DFT results

At the r2SCAN+rVV10 level, monoclinic Ba7LaCoFe3S16 [Pm, monoclinic] shows a density of 4.35 g/cm³, an energy above competing phases of 49 meV/atom, a cohesive energy of 4.82 eV/atom and a states at Fermi level of 0.15 per eV per atom. At the r2SCAN+rVV10 level, rhombohedral calcium triflate [R-3, rhombohedral] shows a density of 2.28 g/cm³, an energy above competing phases of 152 meV/atom and a cohesive energy of 4.59 eV/atom. According to DFT (r2SCAN), InAl7N8 [Cm] has a density of 3.92 g/cm³, an energy above competing phases of 46 meV/atom and a cohesive energy of 5.51 eV/atom. At the DFT (r2SCAN) level, Zr2Be17 [R-3m] shows a density of 3.12 g/cm³, a cohesive energy of 4.25 eV/atom and a states at Fermi level of 0.163 per eV per atom. Experimentally, it has a density of 3.081 g/cm³ (X-ray density). At the DFT (r2SCAN) level, tetragonal BaFe8CoSi4 [I4/mcm, tetragonal] shows a density of 6.35 g/cm³, an energy above competing phases of 120 meV/atom, a cohesive energy of 4.66 eV/atom and a states at Fermi level of 0.76 per eV per atom. According to r2SCAN+U, cubic Co4B6O13 [I-43m, cubic] has a density of 4.02 g/cm³ and an energy above competing phases of -37 meV/atom. At the DFT (r2SCAN) level, cubic Na3Er4Pd24GaO32 [Im-3, cubic] shows a density of 8.43 g/cm³ and an energy above competing phases of 57 meV/atom. According to r2SCAN+rVV10, trigonal ScHf2S6 [P-3m1, trigonal] has a density of 4.97 g/cm³, an energy above competing phases of 142 meV/atom, a cohesive energy of 5.69 eV/atom and a states at Fermi level of 0.23 per eV per atom. According to DFT (r2SCAN), orthorhombic Zr6ON2 [Pnnm, orthorhombic] has a density of 6.77 g/cm³, an energy above competing phases of 35 meV/atom, a cohesive energy of 6.72 eV/atom and a states at Fermi level of 0.70 per eV per atom. At the DFT (r2SCAN) level, trigonal Ti9Ta3Pd2Au14C8 [P-3m1, trigonal] shows a density of 12.87 g/cm³, an energy above competing phases of 19 meV/atom, a cohesive energy of 5.68 eV/atom and a states at Fermi level of 0.32 per eV per atom. At the r2SCAN+rVV10 level, orthorhombic PdPtSb2Se2 [Pca21, orthorhombic] shows a density of 9.06 g/cm³, an energy above competing phases of 47 meV/atom, a cohesive energy of 3.99 eV/atom and a states at Fermi level of 0.45 per eV per atom. At the DFT (r2SCAN) level, monoclinic Ni4Ge3Si [P21/m, monoclinic] shows a density of 7.71 g/cm³, an energy above competing phases of 21 meV/atom, a cohesive energy of 4.67 eV/atom and a states at Fermi level of 0.27 per eV per atom. According to r2SCAN+rVV10, monoclinic Y4ScN5 [C2/m, monoclinic] has a density of 5.61 g/cm³, an energy above competing phases of 39 meV/atom and a cohesive energy of 6.60 eV/atom. At the r2SCAN+rVV10 level, LiY2FeO6 [P21/c] shows a density of 5.36 g/cm³, an energy above competing phases of -61 meV/atom and a cohesive energy of 6.09 eV/atom. According to revTPSS, CsCl-type NiGa has a density of 9.04 g/cm³ and a states at Fermi level of 0.41 per eV per atom. According to DFT (r2SCAN), tetragonal Co3Ga2Sb [P4/nmm, tetragonal] has a density of 7.98 g/cm³, an energy above competing phases of 172 meV/atom, a cohesive energy of 3.72 eV/atom and a states at Fermi level of 0.46 per eV per atom. According to DFT (r2SCAN), tetragonal Cs2Ba4Hf3Ta2O16 [I4/mmm, tetragonal] has a density of 7.83 g/cm³, an energy above competing phases of 7 meV/atom and a cohesive energy of 6.67 eV/atom. According to DFT (r2SCAN), triclinic Co5Ir2Pd8 [P-1, triclinic] has a density of 12.37 g/cm³, an energy above competing phases of 40 meV/atom, a cohesive energy of 4.69 eV/atom and a states at Fermi level of 0.68 per eV per atom. According to rev-vdW-DF2, GaO [Pnnm] has a density of 4.89 g/cm³. At the DFT (r2SCAN) level, monoclinic Ti3CrC4 [C2/m, monoclinic] shows a density of 5.17 g/cm³, a cohesive energy of 6.69 eV/atom and a states at Fermi level of 0.257 per eV per atom. According to DFT (r2SCAN), tetragonal YHfAu5 [P4/nmm, tetragonal] has a density of 15.40 g/cm³, an energy above competing phases of 48 meV/atom, a cohesive energy of 4.58 eV/atom and a states at Fermi level of 0.31 per eV per atom. At the DFT (r2SCAN) level, rhombohedral Co2Ni2Ga3 [R3, rhombohedral] shows a density of 8.95 g/cm³, an energy above competing phases of 50 meV/atom, a cohesive energy of 4.15 eV/atom and a states at Fermi level of 0.39 per eV per atom. At the DFT (r2SCAN) level, cubic TaReIrAl [F-43m, cubic] shows a density of 16.19 g/cm³, a cohesive energy of 7.22 eV/atom and a states at Fermi level of 0.029 per eV per atom. According to DFT (r2SCAN), Li5AlSiSe2 [P-3m1] has a density of 2.57 g/cm³, an energy above competing phases of 19 meV/atom and a cohesive energy of 3.37 eV/atom.